Simulation summary

At the HSE06 level, RbKMg2F6 (Fm-3m) shows a calculated minimum vertical gap between the valence and conduction bands of 9.45 eV, a density of 3.60 g/cm3 and a ΔE vs. competing phases of 4 meV per atom. At the r²SCAN level, orthorhombic La2In3Sn3 (Pmmm) shows a V/N of 27.4 Å^3/atom. At the HSE06 level, monoclinic CsLiBe2O3 (Cm) shows a calculated electronic band gap of 4.52 eV. At the r2SCAN+U level, orthorhombic PbCrO3 (Pnma) shows a total magnetic moment per atom of 0.43 μ_B/atom.